DFT results

When the Ge3Si (11-20) surface (R3m) (slab thickness 6.0 Å, H-passivated) is calculated with HSE06@PBE, the computed smallest direct gap is 2.100 eV. When α-Al2O3 (R-3c) is calculated with DFT (PBEsol), the computed band gap is 6.03 eV. Experimentally, Al2O3 (R-3c) has a band gap of 8.8 eV (α (sapphire)). When the (100) surface of SiGe5 (I-4m2) (8.0 Å film, hydrogen-capped) is calculated with HSE06@PBE, the computed smallest direct gap is 1.833 eV. When neutral Ge on the Se site (site 7 of 7) in GeBi3SbSe7 (P3m1) (36-atom simulation cell) is calculated with r2SCAN0, the computed widest gap near the Fermi level is 0.704 eV and the computed gap between filled and empty levels is 0.704 eV.